DFT results

DFT (r2SCAN) predicts that a (11-20) slab of NiAs-type TiSe (8.4 Å film) has an average distance from each atom to its closest neighbor of 2.503 Å, an extent of the slab's atomic coordinates along the surface normal of 7.244 Å and a shortest interatomic distance of 2.408 Å. PBEsol+SOC predicts that the (100) surface of UCu2Ge2 (space group I4/mmm) (7.9 Å film) has an E_vac − EF of 4.2 eV. DFT (r2SCAN) gives a neutral Ge vacancy (site 3 of 4) in SnGe4 (space group C2/m) (30-atom cell, Sn-rich) a formation energy E_f of 2.4 eV. PET-MAD-S 1.6 (machine-learned potential) gives W₄Ti (space group I4/m, No. 87) an isotropic shear modulus μ (Hill approximation) of 103.6 GPa, a VRH Young's modulus of 266.7 GPa, an elastic constant C11 of 340.9 GPa, an elastic constant C12 of 141.2 GPa, an elastic constant C13 of 139.9 GPa and an elastic constant C33 of 355.1 GPa. AK13 predicts that NbLu₃O₇ (space group Cmcm, No. 63) (remark: doubtful) has a CBM effective mass of 1.74 m_e. hybrid DFT (HSE06) predicts that a (010) slab of ZrInAgTe₃ (space group P2₁/m, No. 11) (6.1 Å film) has a computed bandgap energy of 0.0 eV. DFT (r2SCAN) predicts that Sn₄Mn₆LaGe₂ (space group P6/mmm, No. 191) (remark: doubtful) has an elastic constant C44 of 45.33 GPa, a Hill-averaged Poisson ratio of 0.185, an aggregate compressional wave velocity VP of 3.998 km s⁻¹, a speed of sound (shear waves, polycrystal) of 2.486 km s⁻¹ and a Debye temperature from elastic wave velocities of 303.7 K. DFT (r2SCAN) gives Ta6WCo5 (space group Immm) (remark: not the ground state; doubtful: it includes the strain energy of another functional's geometry) a ΔEf of -0.2 eV/atom. DFT-PBEsol gives the (010) surface of Sc5AsSe5 (space group C2/m) (8.1 Å film) an E_vac − EF of 3.7 eV. MACE-MPA-0 (machine-learned potential) predicts that PdWNb₆ (space group I4/mmm, No. 139) has a ΔEf of -0.1 eV/atom. DFT-PBEsol gives ZrCu₂SSeTe (space group C2/m, No. 12) (remark: doubtful: the gap is so narrow that the bands may be crossed or inverted) a computed lowest direct bandgap of 0.266 eV. DFT (r2SCAN) gives a (10-10) slab of AlIrTh (space group P-62m, No. 189) (18.5 Å film) an electronic density of states near the Fermi level (within about 0.2 eV) of 0.644 states/eV per atom. hybrid DFT (HSE06) gives CdZnGe2As4 (space group I-4) a volume of 24 Å³/atom. DFT-PBEsol predicts that Ag₆Pd₇ (space group R-3m, No. 166) has a ΔEf of 0.1 eV/atom. optB86b-vdW+U predicts that VTiNb₂O₈ (space group Cmmm, No. 65) has an electronic density of states near the Fermi level (within about 0.4 eV) of 0.292 states/eV per atom, a spin polarization near EF of 67.13 % and a largest local magnetic moment (spin contribution) of 2.285 μB. Experimentally, ZnO (wurtzite, P63mc) has a band gap of 3.4 eV (300 K). DFT (r2SCAN) predicts that rock-salt ZnO (space group Fm-3m, No. 225) has a computed largest gap near EF of 1.567 eV and a computed highest occupied to lowest unoccupied eigenvalue gap of 1.567 eV.